First-principles data

formula	space group	system	theory	remark	result	measured
Sc3In3AlN7	#8	+1% equibiaxial strain in (001)	GGA-PBEsol	-	volume 12 Å³ per atom	-
TiVNbN3	P3m1	-	PET-OMat-S (machine-learned potential)	-	energy of formation -1.2 eV per atom	-
Al5P3As2	R3m	on the lattice of Ga5P3As2	HSEsol	-	calculated smallest direct gap 2.980 eV	-
SnHgSeTe	-	sheet, +2.25% biaxial strain in its plane	GGA-PBE	doubtful	electron affinity 4.6 eV	-
ordered AlP0.75As0.25	#6	+1.5% equibiaxial strain in (100)	GGA-PBEsol	-	lattice constant a 9.517 Å; lattice constant b 3.964 Å; lattice constant c 9.708 Å; density 2.667 g/cm³; mean distance to the nearest neighbour 2.389 Å; shortest distance from Al to its first shell of neighbours 2.370 Å	-
NiSi	#59	+1.2% equibiaxial strain in (010)	SCAN	-	density of states within about 0.2 eV of the Fermi level 0.260 states/eV per atom; mean Fermi velocity 6.144 10⁵ m/s	-
MoReTe4	P-6m2	-	PBE+D3(BJ)	-	density of states within about 0.2 eV of the Fermi level 0.576 states/eV per atom; spin polarisation near the Fermi level 22.10 %; largest spin moment on one atom 0.456 μB	-
ZrSiC2	#186	(0001) biaxial strain, ε_∥ = +2.4%, ε_⊥ = 0	PET-OMAD-S+D3(BJ) (machine-learned potential)	-	energy relative to the unstrained cell 17.03 meV/atom; mean in-plane stress, positive in tension 8.248 GPa	-
Ge3Hf3N8	P-6	-	SevenNet-0 (machine-learned potential)	-	shear modulus (Hill average) 34.45 GPa; Young's modulus (Hill average) 95.59 GPa; elastic constant C11 181.7 GPa; elastic constant C12 136.4 GPa; elastic constant C13 95.67 GPa; elastic constant C33 254.6 GPa	-
ordered Cd0.5Hg0.5S	#156	-	GGA-PBEsol	-	volume 25 Å³ per atom	-
CsInO2	P63/mmc	at 4 GPa	DFT-LDA	-	calculated smallest direct gap 2.482 eV	-
HfZrGe2O8	#82	+2% equibiaxial strain in (100)	GGA-PBE	-	mean electron mass 0.77 electron masses	-
SrLa2P2Cl2	#9	-	PET-MAD-S 1.6 (machine-learned potential)	-	volume 27 Å³ per atom	-
MgZn5O6	#8	-	GGA-PBE	-	hole mass (harmonic mean over directions) 0.578 m_e	-
B2 PdAl	-	-1% equibiaxial strain in (110)	MEAM (force field)	without LO-TO splitting	top optical phonon 276 cm⁻¹	-
Hf3Zr3N4O6	#8	[001]–[100] shear strain: +2.25%	r2SCAN meta-GGA	-	energy relative to the unstrained cell 1.957 meV/atom; shear stress 1.984 GPa	-
Co8GeSi3	Imm2	at 4 GPa	GGA-PBEsol	-	volume 10 Å³ per atom	-
PbCdPF	#129	at the lattice parameters of CaCdPF	rVV10	-	bulk modulus 88 GPa	-
ScAgI4	P2/m	-	PBE+D3(BJ)	-	lattice constant a 6.714 Å; lattice constant b 4.142 Å; lattice constant c 7.346 Å; density 5.370 g/cm³; mean distance to the nearest neighbour 2.900 Å; β of the conventional cell 91.04 °	-
GeSi11	#115	(001) biaxial strain, ε_∥ = +3.6%, ε_⊥ = 0	revPBE	-	hole mass (harmonic mean over directions) 0.177 m_e; energy relative to the unstrained cell 31.05 meV/atom; mean in-plane stress, positive in tension 6.091 GPa	-
ordered NiGe0.5Si0.5	#11	at 7.5 gigapascals	PET-OMAD-S (machine-learned potential)	-	volume 12 Å³ per atom	-
InGa4N5	I-4	-	GGA-PBEsol	-	bulk modulus 175 GPa	-
NiAg	#123	at the lattice parameters of NiCu	GGA-PBE	-	net moment 0.0 μB per atom	-
SnNbMoSe6	P3m1	-	rev-vdW-DF2	-	volume 23 Å³ per atom	-
ordered AlAs0.5Sb0.5	#160	-	GW (G0W0@PBE)	doubtful: the k-mesh, or the interpolation on it, may be too coarse	calculated band gap 1.2 eV	-
rutile-type ZnF2	-	uniaxial strain ε = -3% along [001]	PBE+D3	doubtful	hole mass (harmonic mean over directions) 2.996 m_e	-
PbSi7C8	P3m1	on the lattice of GeSi7C8	GFN1-xTB (tight binding)	-	calculated smallest direct gap 2.482 eV	-
Sn2CGe	#156	-	PET-OMat-S (machine-learned potential)	-	elastic constant C44 29.13 GPa; Poisson's ratio (Hill average) 0.304; Vickers hardness (empirical estimate) 4.245 GPa; longitudinal speed of sound in a polycrystal 4.124 km/s; transverse speed of sound in a polycrystal 2.189 km/s; elastic Debye temperature 256.9 K	-
AuGa2	#225	-	r2SCAN+D3(BJ)	-	lowest optical phonon at the zone centre (negative if imaginary) 147.9 cm⁻¹	-
ordered ZnSe0.5Te0.5	#156	uniaxial strain ε = -2.4% along [0001]	GLLB-SC	-	calculated band gap 1.2 eV	unstrained ZnSe0.5Te0.5 (alloy, F-43m): band gap 2.3 eV
VFeC	#156	at 4 gigapascals	GGA-PBEsol	-	lattice constant a 2.846 Å; lattice constant c 4.124 Å; density 6.817 g/cm³; mean distance to the nearest neighbour 1.920 Å; shortest distance from V to its first shell of neighbours 1.991 Å; longest distance from V to its first shell of neighbours 1.991 Å	-
ScNi5	#191	-	GGA-PBE	-	net moment 0.2 μB per atom	-